DFT results

compound, space group, functional, E_f [eV per atom]
Co2Ga4La3, C2/m, r2SCAN, -0.48
Cr2S2ICl, Pmm2, r²SCAN+rVV10, -1.07
Pt3Si4TaY2, P-4m2, r2SCAN, -1.02
C14H8I2, C2/c, r²SCAN+rVV10, 0.08
Ga3Ho, P6_3/mmc, r2SCAN, -0.56
AgAl8Y2, P4/mmm, r2SCAN, -0.29
MoO6PaZr, P-31c, r²SCAN+U, -3.18
Ba2Pd3In5, Ibam, r2SCAN, -0.63